{"compound": "gas-phase dissociation ReO3Me⁻ → ReO2Me⁻ + O", "method": "ωB97M-V//ωB97X-D3(BJ)", "remark": "not checked against measurements", "fragmentation energy at 0 K [eV]": 5.64}
{"compound": "gas-phase dissociative ionization e⁻ + W(SiMe3)F5 → W(SiMe3)F4 + F⁺ + 2 e⁻", "method": "ωB97M-V//ωB97X-D3(BJ)", "remark": "not checked against measurements", "thermochemical threshold at 0 K [eV]": 21.66}
{"compound": "dissociative electron attachment to gas-phase SiClBr yielding SiBr⁻ + Cl", "method": "r2SCAN-D4//ωB97X-D3(BJ)", "remark": "not checked against measurements", "thermochemical threshold at 0 K [eV]": 2.90}
{"compound": "SiHF(ads) → SiH(ads) + F(ads) on Si-terminated CoSi2(111)", "method": "harmonic transition-state theory on RPBE//rev-vdW-DF2", "log10 k_f(200 °C) in s⁻¹": 1.7, "log10 k_f(300 °C) in s⁻¹": 3.6, "log10 k_f(400 °C) in s⁻¹": 4.9, "300 °C reverse rate constant per site at unit coverages, log10(k/s⁻¹)": 4.6}
{"compound": "ZrCl4 on fluorinated r-TiO2(110) with terminal and bridging F densities of 5.2 and 5.2 nm⁻²", "system": "molecular adsorption, coverage 0.87 nm⁻²", "method": "HSE06-D3//r2SCAN+rVV10", "remark": "not checked against measurements; depends on the slab's thickness; the surface is metastable, as it has a lower form", "adsorption energy (negative if bound) [eV]": -0.81}
{"compound": "monoclinic (P21/c) Hf0.5Zr0.5O2 with Cd on 9.38% of the cation sites and compensating vacancies on 4.69% of the O sites", "system": "stress-free, one quasi-random Zr15Hf14Cd3O61 cell", "method": "r²SCAN", "remark": "not checked against measurements", "calculated band gap E_g (counting any defect levels) [eV]": 3.58}
{"compound": "a-HfO2 with a surface OH coverage of 6.7 per nm²", "system": "reaction HfCl4 → HfCl3* + Cl* at a full inhibitor layer of benzenethiol (bound by PhSH + OH* → C6H5S* + H2O; 4.2 per nm²), less one molecule per cell,, A = 1.19 nm², P = 10 Pa", "method": "transition-state theory on r2SCAN+rVV10", "remark": "not checked against measurements; one patch of a glass that a learned potential made; the top may be a constrained point on the way into the layer; with estimated vibrations", "log10(A / s⁻¹) for the reaction from the adsorbed state at 250 °C": 13.1, "log10(k/s⁻¹) from the adsorbed state at 250 °C": 4.2}
{"compound": "wurtzite-structure (B4) CoO(0001) with 5.7 bridging OH per nm², standing in for the native oxide of cobalt", "system": "reaction Hf(OiPr)4 → Hf(OiPr)3* + OiPr* (Hf(OiPr)4 = tetraisopropoxohafnium), 1.40 nm² surface unit cell", "method": "r2SCAN+rVV10", "remark": "this method missed its lab check on barriers; the saddle may be that of another motion", "E_TS − E(separated reactants) [eV]": -1.86}